Simulation summary

We ran HSEsol on a two-dimensional (2D) nanosheet of Sb4SeS5 and found that its computed electronic band gap is 1.79 eV.